{"formula": "hydroxyl-covered (0001) face of alpha-Al2O3 with 15.3 bridged OH groups/nm²", "case": "band of the Al-O stretch of OH bonded to two Al and Hf (the higher in wavenumber of 2 such; one mode per cell) at the reacting site after the step O-H* + O-HfCl3* → (O)2HfCl2* + HCl (earlier: HfCl4 binds at O-H and loses Cl as HCl), A_cell = 1.4 nm²", "xc": "r²SCAN+rVV10", "remark": "not checked against measurements; the product may have lower forms; less sure, as it couples to atoms that were held", "surface-normal component of the infrared intensity per cell [km/mol]": 16}